Calculated properties

Calculations on monoclinic Br5LaLiRb in C2/c with r2SCAN+rVV10 yield a VBM-referenced center of mass of the occupied Br 4p partial DOS of -0.86 eV.

Calculations on Li2SmSbS4 in P2/m with r2SCAN meta-GGA yield a volume per atom of 21.0 A^3/atom.

With r2SCAN+rVV10, we obtain for Tl2SeBr2Cl4 in I4/m a dE_g/dP of -127 meV/GPa, a calculated bandgap volume deformation potential α_V of 2.86 eV, a calculated logarithmic volume derivative of the minimum direct bandgap of 2.49 eV and a bulk modulus of 22.4 GPa.

With r2SCAN meta-GGA, we obtain for tetragonal Ag2AuIn in I-4m2 a single-crystal elastic constant C11 of 125 GPa, a single-crystal elastic constant C12 of 82.6 GPa, a single-crystal elastic constant C13 of 101 GPa, a single-crystal elastic constant C33 of 115 GPa, a single-crystal elastic constant C44 of 41.9 GPa and a single-crystal elastic constant C66 of 24.8 GPa.

With r2SCAN meta-GGA, we obtain for orthorhombic IrMgO4 in Pnc2 a density of states at the Fermi energy of 0.10 per eV per atom.

Calculations on monoclinic H3Li2O3Rb in P2_1/m with r2SCAN + spin-orbit coupling yield a spin-orbit-induced spin splitting in the valence band of 0.00 meV, a linear-in-k valence-band spin-splitting parameter of 0.00 eV Å, a conduction-band spin splitting Δ_c of 0.00 meV and a conduction-band spin-splitting coefficient α of 0.00 eV Å.

With r2SCAN meta-GGA, we obtain for tetragonal La2Pd4SbSn3 in P-4m2 a wavelength of the reflectance dip of 460 nm and a reflectance at the dip of 33 %.

With r2SCAN+rVV10, we obtain for Sn2SeS3 in P-1 a CB effective mass m_n* within the layers of 0.34 mₑ, an electron density-of-states effective mass of 0.65 mₑ, an effective conduction band density of states (300 K) of 1.3e+19 cm^-3, an energy of the next conduction band above the lowest one of 0.00 eV, a hole mass of 1.6 mₑ and an in-plane hole effective mass of 1.8 mₑ.

With r2SCAN meta-GGA, we obtain for tetragonal Pd4RhSn3Sr2 in P-4m2 a calculated band gap in the presence of spin-orbit coupling of 0.00 eV.

With r2SCAN+U, we obtain for rhombohedral Mg3MnNi3O8 in R-3m a m_h (∥ ab) of 2.0 mₑ.

With r2SCAN meta-GGA, we obtain for orthorhombic Ba2O3Pu in Cmc2_1 a m_e* of 2.90 mₑ.

Calculations on NaInAl2Br8 in P-3m1 with r2SCAN+rVV10 yield an effective mass of electrons in the (001) plane of 0.34 mₑ and an electron effective mass m_e* along the c direction of 2.4 mₑ.